Computed values

Compound  Case  Functional  Remark  log10 of the net rate per site in s⁻¹ at 250 °C, ignoring competing reactions  log10 of the net rate per site in s⁻¹ at 400 °C, ignoring competing reactions  log10 of the net rate per site in s⁻¹ at 550 °C, ignoring competing reactions
bare Mo(110)  reaction MoOCl4 → MoOCl3* + Cl* at a full inhibitor layer of butylphosphonic acid (bound by BuPO3H2 → PC4H10O3* + ½ H2; 5.9 per nm²), 1.54 nm² cell, gas at 10 Pa  transition-state theory on optB88-vdW//r2SCAN+rVV10  not checked against measurements; each molecule is taken to wait as the bound ion; from a constrained structure, not a true saddle; the adsorbed precursor is ionized, so this holds only at about one per cell; the final products' energy is unknown; with estimated vibrations  -57.9  -42.5  -34.5